Computed values

## lead zinc sulfide (Pb₅ZnS₆) in P3̄m1, trigonal
WC results
remark: doubtful: the gap is so narrow that the bands may be crossed or inverted
computed smallest valence-to-conduction band gap at the same k-point: 0.290 eV

## zirconium titanium platinum silicide (ZrTiPt₂Si₂) in P4̄m2, tetragonal, ε_biax = -4.5% in the (001) plane
DFT-HSE06 results
computed smallest valence-to-conduction band gap at the same k-point: 1.505 eV

## lithium yttrium aluminum oxide (Li₂YAlO₄) in I4̄2m, tetragonal
TASK results
computed smallest valence-to-conduction band gap at the same k-point: 7.005 eV

## Mg₃CdSTe₃ in R3m, rhombohedral
DFT-HSE06 results
computed smallest valence-to-conduction band gap at the same k-point: 2.468 eV
direction-averaged hole mass mh (harmonic mean): 0.416 m_e
polycrystalline shear modulus in the Voigt-Reuss-Hill approximation: 15.05 GPa
modulus of elasticity (Hill average): 40.30 GPa
C11: 67.28 GPa
C12: 32.81 GPa

## CdZn₂STe₂ in I4̄m2, tetragonal, [001] axis strained uniaxially by +1.5%
DD-PBE0 results
computed smallest valence-to-conduction band gap at the same k-point: 1.579 eV

## Rb₄AuHCl₂ in P2/m, monoclinic, same cell size and shape as Cs₄AuHCl₂
DFT-HSE06 results
computed smallest valence-to-conduction band gap at the same k-point: 3.132 eV

## magnesium cadmium oxide (Mg₃Cd₂O₅) in R3̄m, rhombohedral
DFT-HSE06 results
computed smallest valence-to-conduction band gap at the same k-point: 3.291 eV

## ZrTiGe₂O₈ in Immm, orthorhombic, at p = 10 GPa
DFT-r2SCAN results
computed smallest valence-to-conduction band gap at the same k-point: 2.052 eV